| formula | case | method | remark | net N gain per ALD cycle at a substrate temperature of 100 °C [atoms/nm²] | net Ti gain per ALD cycle at a substrate temperature of 100 °C [atoms/nm²] | net N gain per ALD cycle at a substrate temperature of 200 °C [atoms/nm²] | net Ti gain per ALD cycle at a substrate temperature of 200 °C [atoms/nm²] | net N gain per ALD cycle at a substrate temperature of 300 °C [atoms/nm²] | net Ti gain per ALD cycle at a substrate temperature of 300 °C [atoms/nm²] |
|---|---|---|---|---|---|---|---|---|---|
| thermal ALD of TiN on N/Ti-terminated TiN(100) from TiI4, then (CH3)2NNH2 | doses: 10 Pa for 2 s then 100 Pa for 10 s, with 5 s purges | a mean-field microkinetic model on r2SCAN+rVV10//rev-vdW-DF2 (worse than guessing on published processes) | this model missed its lab check; the model lacks some of a nitride's states, so a lack of growth may be false; no growth of TiN; that may be false, as this functional puts deposition too far uphill | 0.00 | 0.00 | 0.00 | 0.00 | 0.00 | 0.00 |